When the aqueous cleavage of the Si-O bond of C8H24O4Si4 (SMILES C[Si]1(C)O[Si](C)(C)O[Si:1](C)(C)[O:2][Si](C)(C)O1, between its mapped atoms) by acid hydrolysis with H3O⁺ (3 further explicit waters, etchant at 1 mol/L, an alternative to the lowest path found, direct path with no adduct) is calculated with PBE0-D3(BJ)/SMD//B3LYP-D4 (remark: this method missed its lab check; probably too high, as the hydronium must stay beside the bond), the Gibbs free energy barrier at 25 °C (largest rise from the reactants or any preceding minimum) is 104.3 kJ/mol.

We ran DFT (r2SCAN) on oxygen vacancy (V_O) close to the interface between amorphous Al2O3 and amorphous In3GaZn2O8 (5.2 Å into the amorphous Al2O3 from interface 1, total charge 0, reaction: the O vacancy + H2 → 2 H on its cations) (remark: one path at one site in one model; may include a change elsewhere in the stack; only H's modes are counted; not checked against measurements) and found that its ZPE correction to the forward barrier (H) is -0.166 eV, its zero-point vibrational energy (ZPVE) correction to the forward barrier height, deuterium case is -0.118 eV, its zero-point contribution to the barrier of the back reaction with hydrogen is -0.170 eV, its ΔZPE‡_rev (D) is -0.121 eV, its ZPE correction to the reaction energy (H) is 0.004 eV and its ZPE correction to ΔE_rxn with D in place of H is 0.003 eV.

We ran harmonic transition-state theory on r²SCAN+rVV10//rev-vdW-DF2 on H loss from Ta(NH2)Cl4* to give Ta(NH)Cl4* and H* on the N-terminated (10-11) facet of epsilon-TaN (remark: the same calculation in rev-vdW-DF2 missed its lab check on barriers; a bond is so stretched that an adsorbate may be little more than its pieces; a lower path, on which other bonds change too, may exist; the barrier may be far too high, as the path may not begin at the reactant's lowest pose) and found that its log₁₀ of the forward rate constant kf (s⁻¹) at 200 °C is -0.9, its log₁₀ of the forward rate constant kf (s⁻¹) at 300 °C is 1.7, its log₁₀ of the forward rate constant kf (s⁻¹) at 400 °C is 3.5 and its log10 kb (s⁻¹ per site, unit coverages) at 300 °C is -10.1.

We ran r²SCAN on r²SCAN+rVV10 geometries on an Al atom (bonded to 3 F) of gaseous aluminium trifluoride (AlF3) (isolated molecule) and found that its Al Bader charge (ground state) is 2.50 e and its Bader charge of Al with the core hole (hole charge included) is 3.04 e.

When vacancy-mediated migration of Na in moly disilicide [I4/mmm] (on Si's site, paired with a vacancy of Si) is calculated with DFT (r2SCAN), the net Bader charge of the Na atom in the transition state is 0.73 e, the magnetic moment of Na at the transition state is 0.03 μ_B, the relaxation volume ΔV_rel at the transition state is 5.9 Å^3, the minimum Na-Si distance at the transition state is 2.62 Å and the minimum Na-Mo distance at the transition state is 2.65 Å.

We ran transition-state theory with Eckart tunneling on ωB97M-V//ωB97X-D3(BJ) on the gas-phase reaction RuCp2 + SiF(OSiH3)3 → RuCpF + Si(OSiH3)3(cyclo[CHCHCHCHCH]) (second reactant: a molecular model of a fluoride; surface modeled: silica) (remark: not checked against measurements; in ωB97M-V at 300 °C it's limited by the products' separation, so only an upper bound) and found that its base-10 logarithm of the limiting high-pressure rate constant k∞ in cm³ molecule⁻¹ s⁻¹ at 100 °C is -59.4, its base-10 logarithm of the limiting high-pressure rate constant k∞ in cm³ molecule⁻¹ s⁻¹ at 200 °C is -48.3, its base-10 logarithm of the limiting high-pressure rate constant k∞ in cm³ molecule⁻¹ s⁻¹ at 300 °C is -41.1 and its base-10 logarithm of the limiting high-pressure rate constant k∞ in cm³ molecule⁻¹ s⁻¹ at 400 °C is -36.1.

We ran HSE06-D3(BJ)//r²SCAN+rVV10 on the reaction Cl* + Si2H6 → H* + SiH2(SiH3)Cl on Si(100)-2×1:Cl, with a single Cl on every dimer atom (1.18 nm² cell) (remark: r2SCAN+rVV10 missed its lab check on barriers) and found that its transition-state energy relative to the separated reactants is 1.23 eV.

When the reaction Al(Me-amd)(CH3)2* → Al(CH3)2* + Me-amd* on Ni(111) (Me-amd: N,N'-dimethylacetamidinate) is calculated with harmonic transition-state theory on r²SCAN+rVV10//rev-vdW-DF2 (remark: the same calculation in rev-vdW-DF2 missed its lab check on barriers), the log₁₀ of the forward rate constant kf (s⁻¹) at 200 °C is 9.6, the log₁₀ of the forward rate constant kf (s⁻¹) at 300 °C is 10.2, the log₁₀ of the forward rate constant kf (s⁻¹) at 400 °C is 10.7, the log10 kb (s⁻¹ per site, unit coverages) at 300 °C is 10.1 and the log10 of the reaction probability per gas-surface collision at 300 °C is 0.0.

We ran LDA on r²SCAN+rVV10 geometries on Ge-doped 180° (010) domain wall (Ge on the Zr site) in the polar orthorhombic Pca2_1 phase of ZrO2 (with the tetragonal pattern kept and the polar layers in register, charge 0, defect at (0, 0, 0) of the non-polar parent's cell, one defect per 54 Å² of wall) (remark: not checked against measurements) and found that its energy difference between the two domains (absolute value) is 0.000 eV.

We ran DD-PBE0 on the fluorine-on-oxygen substitutional defect in InGaZnO4 (amorphous, 3 K/ps cooling) (at an O site originally bonded to In at 2.06 Å, In at 2.09 Å, In at 2.10 Å) (remark: a learned potential made the glass; not checked against measurements; one site in one model) and found that its reaction energy Er for occupying the vacant O site from ½F2 (charge state going from 0 to +1, electron chemical potential at the CBM, negative if downhill) is -3.93 eV and its reaction energy Er for occupying the vacant O site from ½F2 (charge state going from +2 to +1, electron chemical potential at the CBM, negative if downhill) is -5.55 eV.

When As substituting for Si at the coincidence interface of Si-terminated CoSi2(111) with two sheets of graphene (substituting for Si 4.6 Å from the interface plane, one solute atom per 1.10 nm², matched at 3:7 surface cells, rotated by 10.9°, graphene strained by 0.1% and 0.1%) is calculated with r²SCAN+rVV10 (remark: not checked against measurements; an idealized interface, with no sites tried inside the graphene), the energy change on moving the solute from a substitutional site in bulk CoSi2 to the segregation site is 0.03 eV.

When adsorbed HfCl4 on α-quartz SiO2(0001) carrying 9.7 F per square nanometre (coverage 0.70 per nm², intact) is calculated with RPA@PBEsol//r²SCAN+rVV10 (remark: not checked against measurements), the adsorption energy, negative when adsorption is favourable is -0.29 eV.

We ran ωB97M-V//ωB97X-D3(BJ) on the fragmentation of gaseous GaH(OH)2 into GaH(OH) and OH⁻ upon electron capture (remark: not checked against measurements) and found that its thermochemical threshold Eth(0 K) is 2.73 eV.

We ran PBE0-D3(BJ)//ωB97X-D3(BJ) on the gas-phase dissociative electron attachment e⁻ + Si(NH2)(OMe) → Si(OMe) + NH2⁻ (remark: not checked against measurements) and found that its thermochemical threshold Eth(0 K) is 3.78 eV.

We ran r²SCAN with a full core hole on an O atom (neighbours Zn at 1.96 Å (which has 4 O), Zn at 1.97 Å (4 O), Zn at 2.01 Å (4 O), In at 2.22 Å (6 O)) in amorphous In-Ga-Zn oxide (In:Ga:Zn = 1:1:4) (defect-free, quenched sample 1, 1 eV broadening, energy scale calibrated to ZnO's measured peak) (remark: such values missed their lab check; a learned potential made the glass) and found that its O K-edge onset energy (σ = 0.25 Mb) is 531.72 eV, its center of gravity of the O K-edge absorption from 528 to 548 eV is 538.67 eV, its 1st peak energy in O K-XANES (of 4 peaks) is 533.1 eV, its position of the 2nd of 4 oxygen K-edge absorption peaks is 536.1 eV, its photon energy at the 3rd of 4 O K-edge absorption maxima is 539.4 eV and its location of the 4th of 4 maxima in the O K-edge absorption cross-section is 546.8 eV.

We ran hybrid DFT (HSE06) on N on O's site in HfO2 [Pca21] (charge +2, spin 1/2, on the O site with 3 Hf at a mean 2.10 Å, about C1 symmetry, nucleus: O with 4 Hf at 2.13 to 2.28 Å, 2.49 Å from the atom with the most spin) (remark: the electron may be partly the host's own) and found that its isotropic ¹⁷O HFCC is -5.76 MHz, its anisotropic ¹⁷O hyperfine coupling constant b (A∥ = a + 2b) is -2.64 MHz, its ¹⁷O quadrupolar coupling constant CQ is -1.48 MHz, its EFG asymmetry parameter η is 0.64, its local spin population from Voronoi analysis is 0.013 electrons and its s-orbital spin population in the atom's PAW sphere is 0.001 electrons.

When the Σ3 (111)[1-10] symmetric tilt grain boundary in bcc Mo (pulled along its normal at 0 K with the lateral lattice held, 30-site bicrystal 4.5 Å across at its narrowest with boundaries 14 Å apart, 520 eV cutoff) is calculated with DFT (r2SCAN), the mean lateral stress (at the highest normal stress, tension positive) is 25.9 GPa and the shear stress on the boundary plane (at the highest normal stress) is 0.0 GPa.

When an isolated pair of neutral Si and Hg atoms (lowest electronic state found, relative to the separate atoms) is calculated with scalar-relativistic r²SCAN (remark: not checked against measurements), the interaction energy at a separation of 0.25 Å is 10425.4 eV, the interaction energy at a separation of 0.3 Å is 6686.4 eV, the interaction energy at a separation of 0.35 Å is 4505.3 eV, the interaction energy at a separation of 0.4 Å is 3141.9 eV, the interaction energy at a separation of 0.45 Å is 2236.7 eV and the interaction energy at a separation of 0.5 Å is 1621.8 eV.

We ran DFT (r2SCAN) on interstitial O in amorphous In-Ga-Zn oxide (In:Ga:Zn = 1:3:6) (at a site where it rests at charge 0 as a peroxide ion, with O bonded to Ga at 1.95 Å, Zn at 2.00 Å, Zn at 2.23 Å, and O bonded to In at 2.31 Å, In at 2.36 Å, Fermi level at the conduction band minimum, against ½O2) (remark: a learned potential made the glass; not checked against measurements, and a related check on crystals missed; a single hole may be bound too weakly; one site in one model) and found that its E_f (q = -1) is 0.16 eV.

When rearranged fluorinated rutile TiO2(110) with F at terminal and bridging sites, after HF adsorption to a coverage of 3.5 nm⁻² (1.15 nm² cell) is calculated with rev-vdW-DF2//r²SCAN+rVV10 (remark: a rebuilt layer, which a real surface needn't reach; sensitive to the slab's thickness), the surface-modification-induced change in vacuum level relative to the electrostatic potential at the slab center is -0.48 eV.

We ran r²SCAN+rVV10 on polar Pca2₁ ZrO2 containing Ba on 3.12% of cation sites together with compensating O-site vacancies on 1.56% of O sites ((001) film at -2% biaxial strain, one quasi-random Zr31BaO63 cell) and found that its Z*(Ba), mean is 2.88 e, its Z*(Zr), mean is 5.36 e and its Z*(O), mean is -2.68 e.

When La2Te5 [Cmcm] (r2SCAN structure, axes a < c < b) is calculated with LAK (remark: without dispersion, so weakly bound layers or chains may lie too far apart), the ballistic conductance per unit area across the (001) plane is 0.412 ×10¹⁵ S/m², the ballistic conductance per unit area across the (100) plane is 0.412 ×10¹⁵ S/m², the ballistic conductance per unit area across the (010) plane is 0.00223 ×10¹⁵ S/m², the ballistic conductance per unit area across the (110) plane is 0.410 ×10¹⁵ S/m², the ballistic conductance per unit area across the (101) plane is 0.341 ×10¹⁵ S/m² and the ballistic conductance per unit area across the (011) plane is 0.410 ×10¹⁵ S/m².

When a freestanding ZrO2 membrane with (011) faces and 8 cation layers, derived from the centrosymmetric Pbcn polymorph (indexed on a 5.0 × 5.6 × 5.2 Å cell, bare) is calculated with HSE06 on r²SCAN+rVV10 geometries (remark: not checked against measurements; the Pbcn crystal isn't quite a minimum; the film left that phase as it relaxed, and what it became depends on the search; the k-mesh can miss a band edge), the E_vac − E_VBM averaged over both surfaces is 7.46 eV, the Eea averaged over the two sides is 1.85 eV and the theoretical bandgap energy (counting any surface states) is 5.61 eV.

We ran r²SCAN ΔSCF on an In atom (with a share of the trapped electrons; neighbours O at 2.06, 2.14, 2.20 and 2.28 Å; nearest metal In at 2.74 Å; 3.97 Å from the defect) at interstitial H (charge -1; as a hydroxyl; nearest metals In at 2.6 Å, Ga at 2.7 Å, In at 2.8 Å, In at 2.9 Å and In at 2.9 Å) in amorphous In-Ga-Zn-O (In:Ga:Zn = 2:2:1) (remark: not checked against measurements; a learned potential made the glass; the structure isn't a minimum in HSE06; metals trap two of the electrons, and in HSE06 such forms are almost never as stable as charge +1; includes a lasting rearrangement of the glass; without the cell's charged background, about 0.2 eV higher per unit of positive charge) and found that its In 3d core-level binding energy shift relative to the In average in the defect-free film is -0.28 eV.